Simulation summary

When the reaction O-H* + HfCl4 → O-HfCl3* + HCl at a full inhibitor layer of (tert-butyl)(dimethylamino)dimethylsilane (bound by SiMe2(tBu)(NMe2) + H* → SiC6H15* + C2H7N; 2.1 per nm²) on amorphous SiO2 with 4.1 OH/nm² (1.45 nm² periodic slab model) is calculated with r2SCAN+rVV10 (remark: one patch of a glass that a learned potential made; the slab has a lower form), the Bader partial charge on the reacting O atom in the transition-state structure is -1.48 e, the Bader partial charge on the reacting H atom in the transition-state structure is 0.48 e, the Bader partial charge on the reacting Hf atom in the transition-state structure is 2.50 e and the Bader partial charge on the reacting Cl atom in the transition-state structure is -0.51 e.

When the reaction [C6H5S]* + Ru(EtCp)2 → EtCp* + [C6H5S]Ru(EtCp)* (Ru(EtCp)2 = bis(ethylcyclopentadienyl)ruthenium) at a full inhibitor layer of benzenethiol (bound by PhSH → C6H5S* + ½ H2; 1.9 per nm²) on clean (0001) surface of ruthenium (1.57 nm² periodic slab model) is calculated with optB88-vdW//r2SCAN+rVV10 (remark: not checked against measurements; from a constrained structure, not a true saddle), the transition-state energy referenced to the reactants at infinite separation is 2.88 eV and the activation barrier relative to the adsorbed state is 3.80 eV.

When the reaction O-H* + Hf(NO3)4 → O-Hf(NO3)3* + HNO3 at a full inhibitor layer of butanethiol (bound by BuSH + OH* → C4H9S* + H2O; 3.3 per nm²), less one molecule per cell, on amorphous HfO2 with 6.7 OH per nm² (1.19 nm² cell) is calculated with rev-vdW-DF2//r2SCAN+rVV10 (remark: not checked against measurements; one patch of a glass that a learned potential made), the E(separated products) − E(separated reactants) is -0.47 eV.

When the reaction [C6H5N]H* + HfCp(NMe2)3 → [C6H5N]Hf(C5H5)(NMe2)2* + HNMe2 (HfCp(NMe2)3 = (cyclopentadienyl)tris(dimethylamido)hafnium) at a full inhibitor layer of aniline (bound by aniline → C6H6N* + ½ H2; 2.7 per nm²) on bare W(110) (1.48 nm² cell, gas at 10 Pa) is calculated with transition-state theory on optB88-vdW//r2SCAN+rVV10 (remark: not checked against measurements; with estimated vibrations), the log₁₀ of the net reaction rate per surface site (s⁻¹) at 150 °C, side reactions ignored is -12.3, the log₁₀ of the net reaction rate per surface site (s⁻¹) at 250 °C, side reactions ignored is -11.3 and the log₁₀ of the net reaction rate per surface site (s⁻¹) at 350 °C, side reactions ignored is -10.6.

When the reaction HfCp2Me2 → Hf(C5H5)2Me* + Me* (HfCp2Me2 = bis(cyclopentadienyl)dimethylhafnium) at a full inhibitor layer of pyridine (bound by pyridine → C5H4N* + ½ H2; 4.7 per nm²), less one molecule per cell, on bare Cu(111) (1.48 nm² cell) is calculated with rev-vdW-DF2//r2SCAN+rVV10 (remark: not checked against measurements; from a constrained structure, not a true saddle; its electronic state is in doubt), the transition-state energy referenced to the reactants at infinite separation is 1.22 eV, the activation barrier relative to the adsorbed state is 1.82 eV and the inhibitor-induced shift in transition-state energy (inhibited minus uninhibited surface, each at its best site) is 1.21 eV.

We ran RPBE//r2SCAN+rVV10 on the reaction O-H* + Hf(OiPr)4 → O-Hf(OiPr)3* + iPrOH (Hf(OiPr)4 = tetraisopropoxohafnium) on TiN(111) surface with a full O monolayer at bulk-continuation N sites, one in three O present as O-H (1.62 nm² periodic slab model) (remark: r2SCAN+rVV10 missed its lab check on barriers; a lower path may exist) and found that its activation barrier relative to the adsorbed state is 0.13 eV and its transition-state energy referenced to the reactants at infinite separation is 0.10 eV.